Calculated properties

## F₆MnScTl (space group P312, trigonal)
r²SCAN+U results
E_f: -3.29 eV/atom

## Ag₂AuBa₆ (space group P2₁/c, monoclinic)
DFT (r2SCAN) results
E_f: -0.29 eV/atom